First-principles data

alpha-aluminum(III) oxide in R-3c, No. 167, H(i)-C(Al), charge 0, C3 symmetry, local vibrational mode: the highest of 4, mainly a stretch of C-H | HSE06 at r²SCAN's lattice | wave number within the harmonic approximation 3662 1/cm
hafnon (hafnium(IV) silicate), B(Si) defect, charge -1, D2d symmetry, local vibrational mode: the 2nd highest of 3, 2-fold degenerate, in a phonon gap | PBEsol at r²SCAN's lattice (remark: its lab check passed, but had no case like this) | wave number within the harmonic approximation 787 1/cm
amorphous Si3N4 with 4.3 NH2 and 4.3 NH per nm², band of the bend of NH bonded to two Si (the highest in wavenumber of 3 such; one mode per cell), 1.2 nm² cell | r²SCAN+rVV10 (remark: such values missed their lab check in r2SCAN+rVV10; one small patch, and a learned potential made the glass) | wave number (harmonic) 1186 1/cm
elemental silicon (Si), N(Si)-Au(Si), charge 0, C3v symmetry, local vibrational mode: the only one, 2-fold degenerate | PBEsol at r²SCAN's lattice (remark: the ground state's spin is unsure; another spin is lower in r2SCAN) | ω_harm (64-site cell, 1 k-point) 616 1/cm
baddeleyite-type hafnium(IV) oxide, N(i) defect, charge +3, C1 symmetry, local vibrational mode: the 2nd highest of 3, mainly a stretch of O-N | HSE06 at r²SCAN's lattice (remark: its lab check passed, but had no case like this) | wave number within the harmonic approximation 1330 1/cm
OH-terminated amorphous SiO2 (4.1 OH nm⁻²), loss peak (mostly the O-H stretch of hydrogen-bonded OH bonded to Si; the lower in wavenumber of 2 such) in the infrared difference spectrum (after less before, reacting groups only, field normal to the surface, 20 cm-1 line width) of the step O-H* + O-SiMe2(NMe2)* → (O)2SiMe2* + HNMe2 (earlier: SiMe2(NMe2)2 binds at O-H and loses NMe2 as HNMe2), cell area 1.5 nm² | r²SCAN+rVV10 (remark: such values missed their lab check in r2SCAN+rVV10; one small patch, and a learned potential made the glass; the product may have lower forms) | wave number (harmonic) 3010 1/cm
indium gallium zinc oxide (InGaZnO4) in P2/m, No. 10, Si(Ga)-Li(Zn), Ga and Zn ordered in rows, charge 0, C1 symmetry, local vibrational mode: the 4th highest of 4 | r2SCAN (remark: its lab check passed, but had no case like this) | wave number within the harmonic approximation 781 1/cm | harmonic wavenumber for ²⁸Si → ³⁰Si isotopic substitution at the Si atom of the defect 774 1/cm
Ru(0001) (clean), band of the antisymmetric C-H stretch of CH3 bonded to C (2 modes per cell) at the reacting site before the step Et* + H* → C2H6 (earlier: C2H6 dissociates at a bond to H), cell area 1.0 nm² | r²SCAN+rVV10 (remark: such values missed their lab check in r2SCAN+rVV10) | harmonic band position averaged over modes with intensities as weights 3075 1/cm | Morse-corrected vibrational frequency 2945 1/cm | harmonic frequency with H replaced by D 2276 1/cm
molybdenite (moly disulfide) in P63/mmc, No. 194, Ta(Mo)-N(S), 2H polytype, at the measured lattice, charge 0, Cs symmetry, local vibrational mode: the highest of 4, mainly a stretch of Ta-N | PBEsol | wave number within the harmonic approximation 607 1/cm
aluminium nitride (AlN), H(i)-Ti(Al), charge 0, Cs symmetry, local vibrational mode: the 2nd highest of 3 | PBEsol at r²SCAN's lattice | wave number within the harmonic approximation 1409 1/cm
gaseous Au(N2)⁺, singlet, rearranged, cation of: (dinitrogen)gold | ωB97X-D3(BJ) | vibrational wavenumber in the harmonic approximation (mode 1 out of 4, lowest first) 204 1/cm | vibrational wavenumber in the harmonic approximation (mode 2 out of 4, lowest first) 205 1/cm | vibrational wavenumber in the harmonic approximation (mode 3 out of 4, lowest first) 260 1/cm | vibrational wavenumber in the harmonic approximation (mode 4 out of 4, lowest first) 2509 1/cm
gallium mononitride (GaN), O(N)-Be(Ga), charge 0, C3v symmetry, local vibrational mode: the 2nd highest of 4, 2-fold degenerate, in a phonon gap | r2SCAN (remark: its lab check passed, but had no case like this) | wave number within the harmonic approximation 504 1/cm | ¹⁸O-labelled mode wavenumber in the harmonic approximation (label replacing the ¹⁶O of the defect) 485 1/cm